Computed values

At the PBE+D3(BJ) level, WSeTe in P-6m2 (+0.75% (0001) biaxial strain) shows a lattice parameter a of 3.410 Å, a c lattice constant of 13.24 Å, a density ρ of 9.725 g/cm³, an average nearest-neighbor distance of 2.636 Å, a shortest Se nearest-neighbour distance of 2.561 Å and a longest center-to-vertex distance in the Se coordination polyhedron of 2.561 Å.

At the DFT-PBE level, ZrSn3S6Te2 in Cm (+3.6% biaxial strain in the (001) plane) shows a D(E) averaged from about 0.4 eV below to about 0.4 eV above EF of 0.238 states/eV per atom and a mean in-plane stress σ∥ (positive = tensile) of 1.111 GPa.

According to PBE+D3(BJ), Ga2B2N3P in Pmm2 (P = 4 GPa) has a lattice parameter a of 2.638 Å, a unit-cell edge length b of 2.850 Å, a c lattice constant of 11.17 Å, a density ρ of 4.627 g/cm³, an average nearest-neighbor distance of 1.736 Å and a shortest Ga nearest-neighbour distance of 1.845 Å.

At the DFT-PBEsol level, HfOS in P213 shows an atomic volume of 15 A^3/atom.

According to PET-OMat-S (machine-learned potential), WTiTaC3 in I4mm has a min. optical phonon freq. at Γ (imag. as negative) of 109.3 1/cm.

According to DFT-r2SCAN, W2Ta2Ge3Si5 in Pm (under uniaxial strain of +2.4% in the [001] direction) has an atomic volume of 15 A^3/atom.

At the MACE-MPA-0 (machine-learned potential) level, GeSb2Te4 in R-3m (-1.5% uniaxial strain along [1-100]) shows an atomic volume of 30 A^3/atom.

At the DFT-r2SCAN level, Ru2AlKO6 in Imm2 shows an atomic volume of 11 A^3/atom.

At the DFT-PBEsol level, In4Pt4Eu3 in I-43m shows a magnetic moment per atom of 1.9 μB per atom.

According to DFT-PBEsol, Sr3Co2O5Cl2 in I4/mmm (+2% biaxial strain in the (001) plane) has a lattice strain Δd/d0 of the (001) planes of -2.726 %.

According to DFT-PBE, a 2D slab of LiF2 (lattice parameters set to AgF2 values) has a thickness between the outermost atoms of 0.000 Å.

According to DFT-PBE, InTe2 in P-3m1 has a calculated bandgap energy of 0.0 eV.

At the DFT (LDA) level, ScB2N3 in P-3m1 (lattice parameters set to AlB2N3 values) (remark: doubtful) shows a D(E) averaged from about 0.4 eV below to about 0.4 eV above EF of 0.305 states/eV per atom.

According to GFN1-xTB (tight binding), CuPt-ordered AlGaAs2 has a compression modulus of 61 GPa.

At the PET-OMat-S (machine-learned potential) level, SnPdNiAg in P3m1 shows an E_f of 0.1 eV atom⁻¹.

At the DFT-r2SCAN level, Ga6AsSb5 in Cm shows an atomic volume of 28 A^3/atom.